## hexagonal BN, N_B–v_B center, at the measured lattice, charge -2, spin 1/2, about C1 symmetry, nucleus: N with 1 N at 1.42 Å and 2 B at 1.44 to 1.47 Å, 1.42 Å from the atom with the most spin
HSE06 results
isotropic ¹⁴N hyperfine coupling a: -1.64 MHz
axial ¹⁴N hyperfine coupling b (A∥ = a + 2b): 2.09 MHz
quadrupole coupling eQVzz/h of ¹⁴N: 4.86 MHz
field-gradient asymmetry η: 0.33
net spin on the atom (in its Voronoi cell): 0.031 electrons
net s spin on the atom (in its PAW sphere): -0.001 electrons

## C-type Y₂O₃, Ca_Y–N_O center, charge +1, spin 1/2, on the Y site with 6 O at a mean 2.28 Å, about C1 symmetry, nucleus: N with 1 O at 1.39 Å, 1 Ca at 2.36 Å and 2 Y at 2.45 to 2.61 Å, part of the defect and with the most spin
HSE06 results
isotropic ¹⁴N hyperfine coupling a: 23.4 MHz
axial ¹⁴N hyperfine coupling b (A∥ = a + 2b): 35.0 MHz
quadrupole coupling eQVzz/h of ¹⁴N: -7.56 MHz
field-gradient asymmetry η: 0.41
net spin on the atom (in its Voronoi cell): 0.714 electrons
net s spin on the atom (in its PAW sphere): 0.017 electrons

## Si2N2O in Cmc21, Al on Si's site next to N on O's site, charge 0, spin 1, about C1 symmetry, nucleus: N with 2 Si at 1.69 Å and 1 Al at 1.79 Å, 2.89 Å from the atom with the most spin, mean of 2 alike
HSE06 results
isotropic ¹⁴N hyperfine coupling a: 3.40 MHz
axial ¹⁴N hyperfine coupling b (A∥ = a + 2b): 1.50 MHz
net spin on the atom (in its Voronoi cell): 0.051 electrons
net s spin on the atom (in its PAW sphere): 0.003 electrons
net p spin on the atom (in its PAW sphere): 0.037 electrons

## hexagonal GaN, Fe_Ga–Beᵢ center, charge +1, spin 2, about Cs symmetry, nucleus: N with 1 Be at 1.65 Å, 3 Ga at 1.98 to 2.03 Å and 1 Fe at 2.19 Å, 2.19 Å from the atom with the most spin, mean of 2 alike
PBEsol on HSE06 geometries results
isotropic ¹⁴N hyperfine coupling a: 4.41 MHz
axial ¹⁴N hyperfine coupling b (A∥ = a + 2b): 0.90 MHz
net spin on the atom (in its Voronoi cell): 0.076 electrons

## wurtzite AlN in P6₃mc, Y_Al–v_N center, charge 0, spin 1/2, about Cs symmetry, nucleus: N with 4 Al at 1.87 to 1.90 Å, 3.68 Å from the atom with the most spin, mean of 2 alike
r²SCAN on HSE06 geometries results
remark: in a test radical the isotropic part was over 25% off the all-electron value
isotropic ¹⁴N hyperfine coupling a: 18.6 MHz
axial ¹⁴N hyperfine coupling b (A∥ = a + 2b): 2.01 MHz

## β-Si₃N₄, Al_Si–Mg_Si center, charge 0, spin 1/2, about C1 symmetry, nucleus: N with 2 Si at 1.63 to 1.66 Å and 1 Mg at 1.92 Å, 3.07 Å from the atom with the most spin
PBEsol on HSE06 geometries results
isotropic ¹⁴N hyperfine coupling a: 2.38 MHz
axial ¹⁴N hyperfine coupling b (A∥ = a + 2b): 2.11 MHz
quadrupole coupling eQVzz/h of ¹⁴N: 1.23 MHz
net spin on the atom (in its Voronoi cell): 0.043 electrons

## monoclinic HfO2 in P21/c, Si on Hf's site next to interstitial N, charge +2, spin 1/2, about C1 symmetry, nucleus: N with 2 O at 1.30 to 1.32 Å and 1 Si at 1.78 Å, part of the defect and with the most spin
HSE06 results
isotropic ¹⁴N hyperfine coupling a: 40.2 MHz
axial ¹⁴N hyperfine coupling b (A∥ = a + 2b): 37.2 MHz
quadrupole coupling eQVzz/h of ¹⁴N: 4.81 MHz
field-gradient asymmetry η: 0.56
net spin on the atom (in its Voronoi cell): 0.586 electrons
net s spin on the atom (in its PAW sphere): 0.022 electrons

## 3C-SiC in F4̄3m, C_Si–N_C center, 3C polytype, charge 0, spin 1/2, about C3v symmetry, nucleus: N with 3 Si at 1.77 Å, part of the defect, 2.72 Å from the atom with the most spin
r²SCAN on HSE06 geometries results
remark: in a test radical the isotropic part was over 25% off the all-electron value
isotropic ¹⁴N hyperfine coupling a: 15.6 MHz
axial ¹⁴N hyperfine coupling b (A∥ = a + 2b): 0.58 MHz

## MgO in Fm3̄m, N_O–v_O center, charge +2, spin 1/2, about C2 symmetry, nucleus: N with 6 Mg at 2.07 to 2.22 Å, part of the defect and with the most spin
r²SCAN on HSE06 geometries results
remark: in a test radical the isotropic part was over 25% off the all-electron value
isotropic ¹⁴N hyperfine coupling a: 35.2 MHz
axial ¹⁴N hyperfine coupling b (A∥ = a + 2b): 35.4 MHz

## corundum (Al₂O₃), Ca_Al–N_O center, charge +1, spin 1/2, about C1 symmetry, nucleus: N with 1 O at 1.42 Å, 2 Al at 1.88 to 1.90 Å and 1 Ca at 2.40 Å, part of the defect and with the most spin
PBEsol on HSE06 geometries results
remark: this charge is never the stable one
isotropic ¹⁴N hyperfine coupling a: 21.1 MHz
axial ¹⁴N hyperfine coupling b (A∥ = a + 2b): 29.1 MHz
quadrupole coupling eQVzz/h of ¹⁴N: -6.21 MHz
net spin on the atom (in its Voronoi cell): 0.521 electrons

## HfSiO4 in I41/amd, N on O's site next to Y on Hf's site, charge 0, spin 1, about Cs symmetry, nucleus: N with 1 Si at 1.77 Å, 1 Hf at 2.23 Å and 1 Y at 2.68 Å, part of the defect and with the most spin
PBEsol on HSE06 geometries results
isotropic ¹⁴N hyperfine coupling a: 16.1 MHz
axial ¹⁴N hyperfine coupling b (A∥ = a + 2b): -18.3 MHz
quadrupole coupling eQVzz/h of ¹⁴N: -4.57 MHz
net spin on the atom (in its Voronoi cell): 1.507 electrons

## HfZrO₄ in Pc, N_O–Ti_Hf center, polar orthorhombic phase, Hf and Zr in alternate (001) planes, charge 0, spin 1/2, on the O site with 2 Hf and 1 Zr at a mean 2.11 Å, about C1 symmetry, nucleus: N with 1 Ti at 1.94 Å, 1 Hf at 2.26 Å and 1 Zr at 2.29 Å, part of the defect and with the most spin
PBEsol on HSE06 geometries results
remark: this charge is never the stable one
isotropic ¹⁴N hyperfine coupling a: 15.6 MHz
axial ¹⁴N hyperfine coupling b (A∥ = a + 2b): 32.3 MHz
quadrupole coupling eQVzz/h of ¹⁴N: 5.12 MHz
net spin on the atom (in its Voronoi cell): 0.744 electrons

## hexagonal La₂O₃ in P3̄m1, N_O–Si_La center, charge +1, spin 1/2, on the O site with 6 La at a mean 2.73 Å, about Cs symmetry, nucleus: N with 5 La at 2.41 to 2.75 Å, part of the defect and with the most spin
DD-PBE0 on HSE06 geometries results
remark: this charge is never the stable one
isotropic ¹⁴N hyperfine coupling a: 16.4 MHz
axial ¹⁴N hyperfine coupling b (A∥ = a + 2b): 37.0 MHz
quadrupole coupling eQVzz/h of ¹⁴N: 5.68 MHz
net spin on the atom (in its Voronoi cell): 0.882 electrons

## ZrSiO4 in I41/amd, La on Zr's site next to N on O's site, charge +1, spin 1/2, about C1 symmetry, nucleus: N with 1 O at 1.37 Å, 1 Si at 1.81 Å, 1 Zr at 2.26 Å and 1 La at 2.64 Å, part of the defect and with the most spin
PBEsol on HSE06 geometries results
remark: a lower, rearranged state exists
isotropic ¹⁴N hyperfine coupling a: 26.4 MHz
axial ¹⁴N hyperfine coupling b (A∥ = a + 2b): 31.0 MHz
quadrupole coupling eQVzz/h of ¹⁴N: -5.93 MHz
net spin on the atom (in its Voronoi cell): 0.575 electrons